Computed values

At the PET-MAD, by classical dynamics level, CaThF₆ (space group Cmmm) (element: F, temperature: 800, vacancies: 2) (remark: the mean slope of a curved Arrhenius plot) shows an activation energy for F diffusion with 2% F vacancies from MD with a universal potential of 0.28 eV.